Computed values

At the r²SCAN level, wolframite-type ScTaO₄ [P2/c, no. 13] shows a volume per atom of 12 A^3/atom.